Simulation summary

tungsten on the zinc site with added hydrogen near the interface of a-HfO2 on a-InGaZn4O7, 2.7 Å from interface 1 on the amorphous InGaZn4O7 side
functional: r2SCAN meta-GGA
remark: one site in one model; one charge is only metastable; the glass itself may hold the carrier; includes a wider rearrangement of the stack; not checked against measurements
defect level (+3/+2) above E_V of a-InGaZn4O7: 1.81 eV